Within HISS, I substituting for Te (site 1 of 2) in Y6ZnTe3S2 (space group C2/m) (1 in 9) is found to have a density of states within about 0.4 eV of the Fermi level of 0.321 states/eV per atom.
Within HSE06, Ti3Cu2AgS8 (space group No. 166) is found to have a formation energy of -0.98 eV/atom.
The neutral palladium vacancy in CoPdAs6 (space group No. 12) (32-atom supercell, referenced to the pure elements) was studied in r2SCAN, where its formation energy equals 2.30 eV.
A mercury-on-silver substitution in silver aluminum disulfide (space group No. 156) (1 out of 9) was studied in MACE-MPA-0 (machine-learned potential), where its substitution energy equals 0.49 eV.